Task: estimate the HISS result for the (11-20) surface plane of trigonal Sr<sub>2</sub>Ag<sub>2</sub>PBi in No. 156 (film thickness 6.9 Å).
Answer: calculated E<sub>gap</sub> 1.67 eV

Task: estimate the HISS result for monoclinic Cr<sub>2</sub>WS<sub>2</sub>Se<sub>4</sub> in No. 8 (remark: doubtful: a missing or small moment may come from starting with too little spin, or none).
Answer: calculated E<sub>gap</sub> 0.69 eV

Task: estimate the HISS result for the (100) surface of Cd2Zn3S5 in C2 (4.4 Å film).
Answer: calculated E<sub>gap</sub> 2.87 eV

Task: estimate the HSEsol result for tetragonal Mg<sub>4</sub>In<sub>4</sub>Sn in No. 139.
Answer: calculated E<sub>gap</sub> 0.00 eV